We ran ωB97M-V/SMD//B3LYP-D4 on NH3-assisted hydrolysis of the B-O bond in BF2-OSi(OH)3 (a borosilicate glass cluster model) in aqueous solution (explicit solvation by 3 further H2O, 1 mol dm⁻³ etchant, by an associative mechanism) (remark: this method missed its lab check) and found that its ΔG of the reactant complex vs. separated reactants (25 °C) is 8.5 kJ/mol, its G(first intermediate, adduct) − G(separated reactants) at 25 °C is -76.3 kJ/mol, its Gibbs free energy of the second transition state (H transfer) relative to the separated reactants at 25 °C is -9.9 kJ/mol, its Gibbs free energy of the second intermediate (adduct) relative to the separated reactants at 25 °C is -11.6 kJ/mol and its ΔG(separated reactants → product complex) at 25 °C is -69.2 kJ/mol.
When vacancy-assisted Cd migration in hexagonal Re (P6_3/mmc, hexagonal) (replacing rhenium, with a rhenium-site vacancy as its partner) is calculated with optB86b-vdW on r2SCAN geometries (remark: not checked against measurements), the barrier to migration parallel to the (001) plane is 1.81 eV, the upper bound on the migration barrier for three-dimensional diffusion is 1.96 eV, the energy of the highest solute–vacancy exchange transition state above the lowest-energy solute–vacancy pair is 1.13 eV and the solute–vacancy binding enthalpy at 0 K (positive when the pair is bound) is 0.37 eV.
We ran RPBE on r2SCAN geometries on vacancy-assisted Pt migration in hexagonal MoP (P-6m2, hexagonal) (replacing phosphorus, with a phosphorus-site vacancy as its partner) (remark: not checked against measurements; activation energies built on it missed their lab check) and found that its barrier to migration parallel to the (001) plane is 1.61 eV, its upper bound on the migration barrier for three-dimensional diffusion is 3.41 eV and its energy of the highest solute–vacancy exchange transition state above the lowest-energy solute–vacancy pair is 1.32 eV.
We ran HISS on Mg at the Si position neighboring Si on the C site in 4H-SiC (P6_3mc, hexagonal) (hexagonal (h) Si site and quasicubic (k) C site, spin moment 1 μB (q = +1) and 0 μB (q = 0), metastable at q = 0) (remark: it has rearranged away from the named sites; one charge is never the lowest (negative U); other motions may carry the capture; the carrier moves to other atoms on the way, and a lower barrier may exist; such barriers missed their lab check, and real ones can be far lower) and found that its Marcus hole-capture barrier, q = 0 is 0.02 eV.
When the reaction SiH3CH3* → CH3* + SiH3* on Si-terminated CoSi2(111) precovered with 1.3 iPr-amd per nm² (1.49 nm² cell, iPr-amd: N,N'-diisopropylacetamidinate) is calculated with RPBE//rev-vdW-DF2 (remark: the clean surface's cell may differ in width; it binds differently on the clean surface), the ETS(covered) − ETS(clean), both relative to the gas phase is 0.90 eV.
We ran ωB97M-V/C-PCM//B3LYP-D4 on hydrolytic cleavage of the germanium–silicon bond of the SiGe model compound Ge(OH)3-SiH3 by H3O⁺ in aqueous acid (microsolvated by 3 extra waters, 1 mol/L etchant, direct reaction without forming an adduct, not the most favorable path found) (remark: this method missed its lab check; probably too high, as the hydronium must stay beside the bond; ωB97M-V's barriers for Ge and SiGe are far above those from measured etch rates) and found that its activation free energy at 25 °C (largest rise from the reactants or any earlier minimum) is 235.1 kJ/mol.
When a short-circuited Ru(0001)/ZrO2(111)/Ru(0001) capacitor with a polar Pca2_1 film (6 cation planes thick, hcp Ru strained to fit the film, abrupt single-domain model, polarization counted from cubic fluorite, with 1/2 N added for each outermost cation at its top interface, polarized away from the top interface) is calculated with PBEsol on r2SCAN+rVV10 geometries (remark: the same calculation in HSE06 missed its lab check), the n-type Schottky barrier with polarisation pointing away from the interface is 1.63 eV, the electron injection barrier at the electrode to which the polarization points is 1.61 eV, the hole Schottky barrier height with polarization pointing away from the interface is 2.18 eV and the depth of the valence-band maximum below the electrode Fermi level (P toward the interface) is 2.21 eV.
We ran harmonic transition-state theory on r2SCAN+rVV10//rev-vdW-DF2 on the elementary step NH3* → NH2* + H* on CO-covered Mo(110) with 12.5 preadsorbed CO per nm² (simulation cell of 1.12 nm² in the surface plane) (remark: the same calculation in rev-vdW-DF2 missed its lab check on clean surfaces' barriers) and found that its base-10 logarithm of the per-site reverse rate constant in s⁻¹ at 300 °C and unit coverages is 0.3.
We ran r2SCAN ΔSCF on HSE06 geometries on an O atom (bonded to 1 H at 0.97 Å, 1 Al at 1.81 Å, 1 Ga at 2.13 Å and 1 Zn at 2.22 Å; bonded to the added H; 0.3 Å into the amorphous InGa3Zn2O8 from the interface) at interstitial H (charge +1; 0.9 Å into the amorphous InGa3Zn2O8 from the interface) in a stack of Al2O3 on InGa3Zn2O8 (both amorphous) (remark: atoms' shifts narrowly missed their lab check; one small model of the interface) and found that its core-level shift (CLS) of O 1s from its mean binding energy inside the pristine (defect-free) amorphous InGa3Zn2O8 is 1.97 eV.
We ran DFT-r2SCAN on an In atom (bonded to 6 O; 3.63 Å from the defect) at an O vacancy (charge 0; the missing O was bonded to 2 In and 2 Ga; nearest metals Ga at 1.5 Å, Ga at 1.7 Å, In at 2.5 Å, In at 2.7 Å and In at 3.6 Å) in amorphous In-Ga oxide (In:Ga = 3:1) (remark: such values missed their lab check, which had only other elements; a learned potential made the glass; the sign means little, as η is near 1) and found that its quadrupole coupling constant C_Q of ¹¹⁵In is 122 MHz and its asymmetry parameter η of the electric field gradient tensor is 0.96.
We ran DFT-r2SCAN on one F atom captured by the C monovacancy in hexagonal MoC (P-6m2, hexagonal) (F coordinated by 6 Mo and 8 C, vacancy formation energy included, F from HF releasing H2, removed C referenced to elemental C) (remark: not checked against measurements) and found that its solution energy E_sol excluding zero-point energy is 2.06 eV and its E_sol (with ZPE) is 2.01 eV.
We ran DFT-HSE06 on interstitial H near the interface of amorphous HfO2 on amorphous In2O3 (3.2 Å into the amorphous In2O3 from interface 1, bonded to 1 O at charge +1, bonded to 1 In at charge -1) (remark: one site in one model) and found that its net magnetic moment (spin only) in charge state -1 is 0.00 Bohr magnetons, its length of the shortest bond formed by the H atom, with In, charge state -1 is 1.765 Å and its net atomic charge on the H atom from IAO population analysis, charge state -1 is -0.16 e.
When vanadium at the Hf position in hafnon (HfSiO4) (most stable configuration of each charge state) is calculated with DD-r2SCAN (remark: not checked against measurements), the trap level Et − Ev (0/−1) is 2.93 eV, the pressure coefficient of the (0/-1) transition level relative to the valence band maximum is 35 meV/GPa and the pressure coefficient of EC − ε(0/-1) is -11 meV/GPa.
We ran B3LYP-D4/C-PCM on the third transition state in the aqueous cleavage of the Si-O bond of SiF3-OAl(OH)2(H2O) (a cluster model of a silicate of Al) by HF2⁻ (3 further explicit waters, etchant at 1 mol/L, associative path; at this point: Si-F forms and 2 H transfers) and found that its Si(central)–O(leaving) bond length is 1.725 Å, its imag. freq. (abs. value) is 55 cm^-1, its length of the forming Si–F bond is 2.782 Å and its angle of the bond being formed to the leaving-group bond is 76 deg.
We ran rev-vdW-DF2 on an ordered monolayer of the carboxylic acid C12H25NO2 (R-COOH → RCOO* + H*, R = 11-aminoundecyl, H* on a surface anion) on bare Cu2O(111) (4.84 molecules per nm², 3 per cell) (remark: a non-stoichiometric surface may be more stable; not every molecule is bonded to the surface; protons moved, so the layer isn't quite the equation's product; includes a rearrangement of the surface) and found that its number of gauche defects in the tails is 0 per cell, its ⟨N_bonds⟩ (molecule–surface) is 0.67 per molecule and its mean bonding distance between oxygen in the molecule and copper in the surface is 1.88 Å.
We ran DFT-r2SCAN on Bi on Si's site next to interstitial Si in diamond cubic Si (Fd-3m) (net spin 1 μB at charge +2 and 0 μB at charge +1, in a metastable form at charge +1) (remark: one charge is never the lowest (negative U); it has rearranged away from the named sites; the pair isn't bound at some charges; such energies were too low in their lab check) and found that its vertical transition energy for radiative electron capture, initial charge state +2 is 0.42 eV and its vertical optical ionization energy, hole to the valence band, initial charge state +2 is 0.36 eV.
When the etch step (*Ge)2(*SiH)Ge• + CHF3(g) → (*Ge)2(*SiH)GeF + CHF2(g) (the dangling bond taking F from CHF3) on Si0.5Ge0.5(100)-(2×1), with one H on each dimer atom (1.22 nm² cell) is calculated with r2SCAN+rVV10 (remark: its k-points omit Γ, so the gap may be too wide; one random arrangement of the alloy), the energy of the highest occupied state of the initial slab, referenced to vacuum is -4.99 eV, the vacuum-aligned LUMO level of the starting slab is -4.10 eV and the vacuum-referenced energy of the slab's highest occupied state after reaction and desorption of any volatile product is -5.38 eV.
We ran r2SCAN+rVV10 on the etch step (*N)(*O)2SiF + HF(g) + H2O(g) → (*N)(*O)SiF2 + *OH + H2O(g) (HF breaking the Si-O back bond, with H2O as the proton's relay) on amorphous Si2N2O with 1.7 NH2, 3.4 OH and 3.4 NH per nm² (at the Si that starts bonded to F at 1.59, O at 1.62, O at 1.62 and N at 1.70 Å, whose 1.62 Å bond breaks, 1.18 nm² cell) (remark: not checked against measurements; one patch of a glass that a learned potential made; one site of one small amorphous model; the surface is metastable, as it has a lower form) and found that its E(slab with both reactants co-adsorbed) − E(slab) − ΣE(isolated molecules) is -1.56 eV and its ΔE_rxn (separated reactants → separated products, best site found) is -0.51 eV.
We ran r2SCAN+rVV10//rev-vdW-DF2 on the reaction AlI* → Al* + I* on Al-terminated NiAl(100) (remark: the same calculation in rev-vdW-DF2 missed its lab check) and found that its reaction barrier measured from the adsorbed reactant is 0.29 eV and its TS energy vs. gas-phase reactant is -2.89 eV.
When inward transport of atomic fluorine at the TaSi2 (10-12) facet terminated by silicon (θ_F = 4.9 nm⁻² (5 atoms/cell), least-bound adatom, IS: lowest on-surface minimum, FS: lowest subsurface minimum at depth ≤ 2.15 Å, rest of the adlayer still adsorbed) is calculated with BEEF-vdW on rescaled rev-vdW-DF2 geometries (remark: not checked against measurements), the overall ΔE‡ (no ZPE correction) is 3.87 eV.
When C on O's site next to Nb on Zr's site in monoclinic ZrO2 (P21/c) (charge -2, spin 1/2, on the O site with 4 Zr at a mean 2.21 Å, about C1 symmetry, nucleus: Zr with 6 O at 2.08 to 2.30 Å and 1 C at 2.15 Å, 3.3 Å from the atom with the most spin) is calculated with DD-PBE0 on HSE06 geometries (remark: not checked against measurements; the sign means little, as η is near 1), the quadrupolar coupling constant of ⁹¹Zr is -21.2 MHz.
We ran LAK on r2SCAN geometries on a Zn atom (bonded to 4 O at 1.90 to 2.00 Å) in amorphous Ga-Zn mixed oxide with a molar Ga-to-Zn ratio of 1:2 (pristine, quenched model 7) (remark: such values missed their lab check; a learned potential made the glass) and found that its ⁶⁷Zn NMR quadrupolar coupling parameter C_Q is 14.9 MHz.
When the (100) surface of Cu3Sn (Pmmn) (D0a structure, axes b < c < a, 16.4 Å slab, relaxed in the 1×1 cell, cut between atomic planes 1.35 Å apart, with Cu and Sn outermost on one side and Cu on the other, on the side cut with Cu and Sn outermost, for the Cu atom 1.41 Å below the outermost atom) is calculated with DFT-r2SCAN, the outward displacement from the ideal bulk position is 0.05 Å, the in-plane shift Δr∥ from the bulk lattice site is 0.00 Å, the Bader effective charge Q is -0.14 e and the nearest-neighbour Cu-Cu distance is 2.578 Å.
We ran r2SCAN+rVV10 on layered hexagonal (held flat) AlN with Zn on 16.7% of the cation sites and Si on 16.7% of the cation sites (clamped to the wurtzite phase's (0001) plane at +1% biaxial strain, one quasi-random Al32Zn8Si8N48 cell) and found that its effective coordination of N atoms is 3.4 and its d_mean(N), bond length is 1.822 Å.
We ran r2SCAN+rVV10 on a neutral Te atom on Si's site in Si(110) surface covered with adsorbed chlorine (1.25 nm² slab cell) (remark: includes the strain of a crowded layer) and found that its average distance from the tellurium atom in the uppermost atomic layer to the host atoms bonded to it is 2.64 Å, its average bond distance ⟨r⟩ to the surrounding host atoms for Te in the second atomic plane is 2.64 Å, its average bond distance ⟨r⟩ to the surrounding host atoms for Te in the third atomic plane is 2.69 Å, its mean Te–host nearest-neighbor distance in the fourth atomic layer is 2.69 Å, its average bond length between a Te atom in the sixth atomic layer and its host neighbors is 2.68 Å and its mean bond length of Te to its host neighbors in the outermost layer, with that site's Cl taken off is 2.58 Å.
We ran PBEsol on HSE06 geometries on Si at the Hf position neighboring the Cu interstitial in monoclinic HfO2 (P2_1/c, monoclinic) (charge +2, spin 1/2, about C1 symmetry, nucleus: O with 1 Si at 1.80 Å, 1 Cu at 1.96 Å and 2 Hf at 2.26 to 2.31 Å, 1.96 Å from the atom with the most spin) and found that its isotropic part of the ¹⁷O hyperfine tensor is -38.4 MHz, its uniaxial hyperfine constant b of the oxygen-17 nucleus (A∥ = a + 2b) is -19.0 MHz, its ¹⁷O quadrupolar coupling constant CQ is 4.94 MHz and its ∫(ρ↑ − ρ↓) dV over the atom's Voronoi cell is 0.111 electrons.
We ran r2SCAN with semicore states on an O atom (bonded to 1 Ga and 2 Zn at 1.85 to 1.93 Å) in amorphous Ga-Zn mixed oxide with a molar Ga-to-Zn ratio of 1:1 (pristine, quenched model 3) (remark: such values missed their lab check; a learned potential made the glass) and found that its C_Q(¹⁷O) is 4.86 MHz.
When the decomposition of SiH4* to SiH3* + H* over Ni/Si-terminated NiSi(111) in the presence of coadsorbed CO (8.6 nm⁻²) (simulation cell of 1.16 nm² in the surface plane) is calculated with rev-vdW-DF2 (remark: this method missed its lab check on clean surfaces' barriers; the surface itself rearranges; the layer rearranges into a higher form than its reference, and a lower one may exist; the barrier may be too low, as DFT didn't follow the whole path), the reaction barrier measured from the adsorbed reactant is 1.16 eV, the Ea,rev (from separately adsorbed products) is 1.68 eV and the TS energy vs. gas-phase reactant is 0.89 eV.
We ran RPBE on r2SCAN geometries on a single interstitial Sb atom in a-W2C (starting positions at the largest voids, after relaxation, mean over sites) (remark: not checked against measurements; a learned potential made the glass; an estimate, as the glass settled further at some sites) and found that its dissolution energy relative to bulk Sb is 2.65 eV.
We ran r2SCAN+rVV10 on a top Al atom (originally bonded to 3 F and 3 O) carrying 2 Br (the surface has 2 F fewer) on F-terminated α-Al2O3(0001) (10.2 F/nm²) (reconstructed surface, 1.37 nm² cell) (remark: the surface has many rebuilt forms, and lower ones may exist) and found that its Δz(Al), outward positive is 0.03 Å.
We ran DFT-HSE06 on N at the O position neighboring N at the O position in hexagonal La2O3 (P-3m1, trigonal) (charge +3, spin 1/2, on the O site with 4 La at a mean 2.39 Å and the O site with 4 La at a mean 2.39 Å, about Ci symmetry, nucleus: O with 6 La at 2.35 to 2.87 Å, 4.58 Å from the atom with the most spin, mean of 2 alike) and found that its principal component of A(¹⁷O) with the smallest absolute value is 0.04 MHz, its ¹⁷O HFC principal value Aii (second largest in magnitude) is -0.23 MHz, its largest-magnitude principal value of the ¹⁷O hyperfine tensor is -2.34 MHz and its core spin-polarisation contribution to A_iso(¹⁷O) is 0.43 MHz.
When an O atom (bonded to 2 In and 1 Zn; to 2 In and 2 Zn without the defect; 3.09 Å from the defect) at an O vacancy holding one H (charge -1; as H on metal; the missing O was bonded to 2 In and 2 Zn; nearest metals Zn at 1.9 Å, In at 2.1 Å, Zn at 2.4 Å, In at 2.5 Å and Zn at 2.9 Å) in amorphous In-Zn mixed oxide with a molar In-to-Zn ratio of 1:2 is calculated with LAK on r2SCAN geometries (remark: such values missed their lab check; a learned potential made the glass; it may ionize in a larger cell; metals trap two of the electrons, and in HSE06 such forms are almost never as stable as charge +1; includes a lasting rearrangement of the glass; the sign means little, as η is near 1), the C_Q(¹⁷O) is -2.70 MHz.